First-principles data

Task: estimate the AMSET without the carriers' screening of phonons (r2SCAN's bands fitted to HSE06's, with spin-orbit coupling) result for La6 O12 W1 (space group R-3, No. 148).
Answer: Fröhlich scattering fraction for electrons in the impurity-free crystal at 900 K 71 %, ratio of the maximum n-type power factor along the best axis to the worst-axis power factor at the same carrier concentration (AMSET, 900 K) 1.5, AMSET power factor at 900 K and optimal electron doping along the most favourable axis 0.3 μW/(cm K²), electron conductivity σn at 900 K (10¹⁹ electrons/cm³, AMSET) 0.00 S/cm and electron mobility at n = 10¹⁹ cm⁻³ and 900 K (AMSET) 0.0 cm² V⁻¹ s⁻¹

Task: estimate the AMSET without the carriers' screening of phonons (r2SCAN's bands fitted to HSE06's, with spin-orbit coupling) result for cubic K2Sn2O3.
Answer: Fröhlich scattering fraction for electrons in the impurity-free crystal at 900 K 98 %, ratio of the maximum n-type power factor along the best axis to the worst-axis power factor at the same carrier concentration (AMSET, 900 K) 1.0, AMSET power factor at 900 K and optimal electron doping along the most favourable axis 15.2 μW/(cm K²), electron conductivity σn at 900 K (10¹⁹ electrons/cm³, AMSET) 9 S/cm and electron mobility at n = 10¹⁹ cm⁻³ and 900 K (AMSET) 5 cm² V⁻¹ s⁻¹

Q: What does AMSET without the carriers' screening of phonons (r2SCAN's bands fitted to HSE06's, with spin-orbit coupling) give for In2 Mg3 Se6 (space group R3, No. 146)?
A: The Fröhlich scattering fraction for electrons in the impurity-free crystal at 900 K is 98 %, the ratio of the maximum n-type power factor along the best axis to the worst-axis power factor at the same carrier concentration (AMSET, 900 K) is 1.3, the AMSET power factor at 900 K and optimal electron doping along the most favourable axis is 3.9 μW/(cm K²), the electron conductivity σn at 900 K (10¹⁹ electrons/cm³, AMSET) is 48 S/cm and the electron mobility at n = 10¹⁹ cm⁻³ and 900 K (AMSET) is 30 cm² V⁻¹ s⁻¹.

Q: What does AMSET without the carriers' screening of phonons (r2SCAN's bands fitted to HSE06's, with spin-orbit coupling) give for In1 S4 Sb1 (space group P2/m, No. 10)?
A: The Fröhlich scattering fraction for electrons in the impurity-free crystal at 900 K is 96 %, the ratio of the maximum n-type power factor along the best axis to the worst-axis power factor at the same carrier concentration (AMSET, 900 K) is 4.7, the AMSET power factor at 900 K and optimal electron doping along the most favourable axis is 14.1 μW/(cm K²), the electron conductivity σn at 900 K (10¹⁹ electrons/cm³, AMSET) is 16 S/cm and the electron mobility at n = 10¹⁹ cm⁻³ and 900 K (AMSET) is 10 cm² V⁻¹ s⁻¹.

Task: estimate the AMSET without the carriers' screening of phonons (r2SCAN's bands fitted to HSE06's, with spin-orbit coupling) result for In6 O12 W1 (space group R-3, No. 148).
Answer: Fröhlich scattering fraction for electrons in the impurity-free crystal at 900 K 99 %, ratio of the maximum n-type power factor along the best axis to the worst-axis power factor at the same carrier concentration (AMSET, 900 K) 1.3, AMSET power factor at 900 K and optimal electron doping along the most favourable axis 2.1 μW/(cm K²), electron conductivity σn at 900 K (10¹⁹ electrons/cm³, AMSET) 21 S/cm and electron mobility at n = 10¹⁹ cm⁻³ and 900 K (AMSET) 13 cm² V⁻¹ s⁻¹

Q: What does AMSET without the carriers' screening of phonons (r2SCAN's bands fitted to HSE06's, with spin-orbit coupling) give for Be1 Mg1 Se2 (space group I-42d, No. 122)?
A: The Fröhlich scattering fraction for electrons in the impurity-free crystal at 900 K is 97 %, the ratio of the maximum n-type power factor along the best axis to the worst-axis power factor at the same carrier concentration (AMSET, 900 K) is 1.3, the AMSET power factor at 900 K and optimal electron doping along the most favourable axis is 12.2 μW/(cm K²), the electron conductivity σn at 900 K (10¹⁹ electrons/cm³, AMSET) is 30 S/cm and the electron mobility at n = 10¹⁹ cm⁻³ and 900 K (AMSET) is 19 cm² V⁻¹ s⁻¹.

Task: estimate the AMSET without the carriers' screening of phonons (r2SCAN's bands fitted to HSE06's, with spin-orbit coupling) result for ordered Mg0.4Cd0.6Te0.2S0.8 (space group I-4m2, No. 119).
Answer: Fröhlich scattering fraction for electrons in the impurity-free crystal at 900 K 97 %, ratio of the maximum n-type power factor along the best axis to the worst-axis power factor at the same carrier concentration (AMSET, 900 K) 1.0, AMSET power factor at 900 K and optimal electron doping along the most favourable axis 4.0 μW/(cm K²), electron conductivity σn at 900 K (10¹⁹ electrons/cm³, AMSET) 54 S/cm and electron mobility at n = 10¹⁹ cm⁻³ and 900 K (AMSET) 34 cm² V⁻¹ s⁻¹

Q: What does AMSET without the carriers' screening of phonons (r2SCAN's bands fitted to HSE06's, with spin-orbit coupling) give for Cu1 Se7 Sn1 Y3 (space group P63, No. 173)?
A: The Fröhlich scattering fraction for electrons in the impurity-free crystal at 900 K is 87 %, the ratio of the maximum n-type power factor along the best axis to the worst-axis power factor at the same carrier concentration (AMSET, 900 K) is 11.2, the AMSET power factor at 900 K and optimal electron doping along the most favourable axis is 16.3 μW/(cm K²), the electron conductivity σn at 900 K (10¹⁹ electrons/cm³, AMSET) is 10 S/cm and the electron mobility at n = 10¹⁹ cm⁻³ and 900 K (AMSET) is 6 cm² V⁻¹ s⁻¹.